amorphous Si3N4 with 4.3 NH2 and 4.3 NH per nm², reaction [C2H3O2]* + Mo(PhEt)2 → [C2H3O2]Mo(PhEt)* + PhEt (Mo(PhEt)2 = bis(ethylbenzene)molybdenum) at a full inhibitor layer of acetic acid (bound by AcOH + NH2* → C2H3O2* + NH3; 4.3 per nm²), 1.16 nm² cell by optB88-vdW//r2SCAN+rVV10 (remark: not checked against measurements; its edge-sharing tetrahedra may be unusually reactive; one patch of a glass that a learned potential made; the slab has a lower form) → final-state energy with products adsorbed, relative to reactants at infinite separation 0.38 eV, E(separated products) − E(separated reactants) 0.16 eV
polar orthorhombic (Pca21) Hf0.5Zr0.5O2 with La on 3.12% of the cation sites, Ga on 3.12% of the cation sites and compensating vacancies on 1.56% of the O sites, stress-free, one quasi-random Hf15Zr15LaGaO63 cell by PBEsol (remark: not checked against measurements) → direction-averaged optical permittivity 5.31
W substituting for Si at the (112)[1-10] symmetric tilt grain boundary in C11b MoSi2, one solute atom per 0.82 nm² by r2SCAN (remark: not checked against measurements) → Rice-Wang change in work of separation per solute atom, solute left in its as-cleaved position (negative if embrittling) 0.25 eV, change in work of separation per unit area (solute left in its as-cleaved position) 0.05 J/m^2, FS segregation energy of the solute from a substitutional site in bulk MoSi2, solute remaining at the site exposed by cleavage (negative = bound) -2.27 eV
TiN(100) (bare) vs. a-Si3N4 (NH2: 4.3 nm⁻², NH: 4.3 nm⁻²), initial uptake of bis(cyclopentadienyl)ruthenium after the inhibitor aniline (100 Pa; a layer with a one-molecule gap in each cell wherever it stays), precursor partial pressure 10 Pa by transition-state theory on optB88-vdW//r2SCAN+rVV10 (no better than guessing on published processes) (remark: r2SCAN+rVV10 missed its lab check on sticking probabilities; first steps on ideal surfaces, not a film's selectivity; one patch of a glass that a learned potential made; the limits are for a further step that takes 1 s or no time; the slab has a lower form; this approach missed its lab check on selectivity; uptake on TiN(100) is rough) → lower bound on log10 of the TiN(100):Si3N4 uptake-rate ratio at 250 °C 17.4, upper estimate of the log10 relative uptake rate, TiN (100) versus Si3N4, at 250 °C 18.5
tetragonal P42/nmc ZrO2 with N occupying 3.12% of anion sites and compensating V_O on 1.56% of O sites, pseudomorphic to the polar phase's (001) plane biaxially strained by +2%, adopting its own minimum-energy orientation, Zr32O61N2 cell by r2SCAN+rVV10 (remark: the tetragonal cell is distorted, and is tetragonal only on average) → effective coordination number (ECN) of Zr 6.4, average bond length of Zr 2.135 Å, effective coordination number (ECN) of O 3.3, average bond length of O 2.137 Å, effective coordination number (ECN) of N 3.5, average bond length of N 2.124 Å
surface reaction SiClN(C(CH3)(NCH(CH3)2))(CH(CH3)2)(ads) → iPr-amd(ads) + SiCl(ads) on the Co/Si termination of CoSi(100), iPr-amd: N,N'-diisopropylacetamidinate by harmonic transition-state theory on rev-vdW-DF2 (remark: this method missed its lab check on barriers) → log₁₀ of the forward rate constant k_f (s⁻¹) at 200 °C 11.1, log₁₀ of the forward rate constant k_f (s⁻¹) at 300 °C 11.3, log₁₀ of the forward rate constant k_f (s⁻¹) at 400 °C 11.5, common logarithm of the rate constant of the back reaction in s⁻¹ per site, at 300 °C and unit coverages 7.9
RuAl(110) surface carrying 4.0 adsorbed nitrogen atoms per nm², with no adsorbates beforehand, removal of one surface atom as Ru(g), surface unit cell of 1.00 nm² by r2SCAN+rVV10 (remark: not checked against measurements; an upper bound; r2SCAN+rVV10's magnetism here may be an artefact) → energy required for removal at the least strongly held site found, any ligands being taken from the surface 8.32 eV
a Si dangling bond (backed by three O) with P in place of the Si near the interface of SiO2 on the polar faces of 4H-SiC, 4.6 Å into the amorphous SiO2 from interface 1, the Si face, (0001), of 4H-SiC against SiO2 by HSE06 (remark: one site in one model; not checked against measurements) → passivation reaction energy (negative if exothermic) exchanging atoms with black P and Si (Fermi level at mid-gap of 4H-SiC) 0.96 eV
gaseous MnO(OH)⁺, cation of: hydroxooxomanganese by ωB97M-V//ωB97X-D3(BJ) (remark: spin-contaminated) → spin multiplicity of the ground state 4
Ni5Al3 [Cmmm], Ni vacancy, site of multiplicity 4 and symmetry ..2/m, with the a axis shorter than b by RPBE + dilute-defect thermodynamics (remark: the same calculation in r2SCAN missed its lab check on diffusion in compounds) → apparent defect formation energy at 300 °C, stoichiometric composition 1.07 eV, effective defect formation energy E_f,eff from the local Arrhenius slope of concentration at 300 °C, off-stoichiometric with 0.2 at.% excess Al 0.91 eV, effective defect formation energy E_f,eff from the local Arrhenius slope of concentration at 300 °C, off-stoichiometric with 0.2 at.% excess Ni 1.22 eV
α-alumina [R-3c, #167], Fe in an interstitial position (Fe_i), charge -1, spin 1/2, about C1 symmetry, nucleus: Al with 4 O at 1.79 to 2.04 Å and 1 Fe at 2.16 Å, 2.16 Å from the atom with the most spin by PBEsol on HSE06 geometries (remark: this charge is never the stable one; the isotropic part lacks core polarization) → ²⁷Al isotropic hyperfine coupling constant -142 MHz, ²⁷Al anisotropic hyperfine constant b (A∥ = a + 2b) -3.07 MHz
WF5* → WF4* + F* on the Si-terminated tetragonal WSi2(112) surface by optB88-vdW//rev-vdW-DF2 (remark: this method puts whole depositions too far uphill) → reaction energy with each species adsorbed separately -0.77 eV